compound  space group  case  functional  remark  substitution energy [eV]
Ti2CSn MAX phase  P63/mmc  Sb-on-Sn substitution (SbSn), +1.6% biaxial strain in the (0001) plane (indexed on the ordered cell), 1 in 8  MACE-MPA-0 (machine-learned potential)  -  -0.07
tetragonal HfSnO4  P-421m  Ge-on-Hf substitution (GeHf), 1 out of 4  PET-OMat-S (machine-learned potential)  -  6.03
TaSiC2  P3m1  Ga substituting for Si (site 3 of 3), 1 in 9  DFT (PBE)  -  0.90
rhombohedral ordered Ga0.5Al1.5O3  R3  N-on-O substitution (NO) (site 1 of 2), 1 out of 24  SevenNet-l3i5 (machine-learned potential)  -  5.37
orthorhombic AlGaS2Te  Imm2  I-on-Te substitution (ITe) (next to 2 Ga), 1 out of 6  DFT (PBEsol)  -  0.80
trigonal ordered MoS0.5Se1.5  P3m1  I-on-Se substitution (ISe) (site 3 of 3), 1 out of 12  DFT-LDA  doubtful: it includes the strain energy of another functional's geometry  1.28
monoclinic Hf2TiSnO8  P2  H-on-O substitution (HO) (site 4 of 4), 1 out of 32  DFT (PBE)  -  4.51
orthorhombic TiO2  C2221  H-on-O substitution (HO) (site 3 of 3), 1 out of 24  SevenNet-0 (machine-learned potential)  -  4.93
Ga3AsSb2  P3m1  Sn substituting for Sb (site 1 of 2), 1 in 8  PET-OMAD-S (machine-learned potential)  -  0.69
orthorhombic SrRuO3  Imma  Ca-on-Sr substitution (CaSr), 1 out of 6  DFT-LDA  doubtful: it includes the strain energy of another functional's geometry  0.15
trigonal ordered W0.5Mo0.5Al5  P312  Sn-on-Al substitution (SnAl) (site 5 of 5), 1 out of 30  SevenNet-0 (machine-learned potential)  -  1.02
Ca2Mn3O8  C2/m  Cr substituting for Mn (site 2 of 2), 1 in 6  DFT (PBEsol)  -  -0.45
rhombohedral GeSiCSn  R3m  Ga-on-Ge substitution (GaGe) (3-fold site), 1 out of 8  DFT-LDA  -  0.25
Ir2NbVO8  Pmmm  Cl substituting for O (next to 1 Ir and 2 Nb), 1 in 16  DFT-LDA  doubtful: it includes the strain energy of another functional's geometry  3.91
rhombohedral Au5Sb  R32  Bi-on-Sb substitution (BiSb), 1 out of 4  rev-vdW-DF2  doubtful: it includes the strain energy of another functional's geometry  -0.01
orthorhombic TaWMo2S8  Pmm2  Cl-on-S substitution (ClS) (next to 1 Mo and 2 W), 1 out of 16  rVV10  -  0.71
rhombohedral YSc5In2N8  R3m  S-on-N substitution (SN) (site 7 of 8), 1 out of 24  r2SCAN meta-GGA  -  0.87
rhombohedral SnBiSbTe4  R3m  Zn-on-Bi substitution (ZnBi), 1 out of 4  PET-OMat-S (machine-learned potential)  doubtful: it includes the strain energy of another functional's geometry  0.11
CsCl-type ScAl  -  Hf-on-Sc substitution (HfSc), 1 out of 16  PET-MAD-S 1.6 (machine-learned potential)  -  0.47
rhombohedral ordered In1.5Ga0.5O3  R3  Si-on-Ga substitution (SiGa), 1 out of 4  DFT-LDA  -  -1.33
tetragonal ordered AlAs0.5P0.5  P-4m2  Te-on-P substitution (TeP), 1 out of 8  DFT-LDA  doubtful: it includes the strain energy of another functional's geometry  1.34
t-ZrO2  -  F-on-O substitution (FO), 1 out of 16  SevenNet-0 (machine-learned potential)  -  0.46
trigonal Sn2SiGe3  P3m1  Ga-on-Sn substitution (GaSn) (site 2 of 2), 1 out of 8  DFT (PBE)  -  -0.13
YSc2N3  I4/mmm  O substituting for N (next to 5 Sc and 1 Y), 1 in 15  SevenNet-l3i5 (machine-learned potential)  -  -3.18
gamma-Ba4Ta2O9  P63/m  La-on-Ba substitution (LaBa) (site 3 of 3), 1 out of 8  SevenNet-l3i5 (machine-learned potential)  -  -1.08
tetragonal Ru3IrNi2Al6  P4mm  Zn-on-Ni substitution (ZnNi) (site 2 of 2), 1 out of 4  rSCAN  doubtful: it includes the strain energy of another functional's geometry  1.15
tetragonal CoAl6  I4/mmm  Mn-on-Co substitution (MnCo), 1 out of 5  DFT (PBEsol)  -  0.84
rhombohedral ordered Ge0.75Si0.25  R3m  Sb-on-Si substitution (SbSi), 1 out of 7  DFT (PBE)  doubtful: it includes the strain energy of another functional's geometry  0.68
trigonal Se  -  substitutional As (AsSe), 1 out of 27  r²SCAN+D3(BJ)  -  0.32
WSe2  -  Mo-on-W substitution (MoW) in a sheet, 1 out of 12  DFT (PBE)  doubtful: it includes the strain energy of another functional's geometry  -0.40
SiC  Pmm2  Ga substituting for C (next to 4 C), under +2.4% of biaxial strain in the (010) plane, 1 in 16  PBE+D3  doubtful: it includes the strain energy of another functional's geometry  -2.55
rhombohedral Y2CO  R-3m  F-on-O substitution (FO), 1 out of 7  SevenNet-l3i5 (machine-learned potential)  -  0.03